DFT results

We ran PBEsol on Al$_{Pt}$ (next to 6 Fe, 6 Mn, 1 Pd and 1 Pt) in Mn$_3$Fe$_6$Pt$_2$Pd in Pmm2 (1-in-4 replacement) and found that its energy of substitution is -0.26 eV.
We ran r2SCAN on Li$_{V}$ (12-fold site) in V$_3$B$_2$ in P4/mbm (1-in-18 replacement) and found that its energy of substitution is 2.21 eV.
We ran r2SCAN on Y$_{Ti}$ in Heusler TiCo$_2$Al (1-in-8 replacement) and found that its energy of substitution is 2.20 eV.
We ran r2SCAN+D3(BJ) on Sn substituting for In in PtInF6 in C2/m (1 in 4) and found that its energy of substitution is 0.37 eV.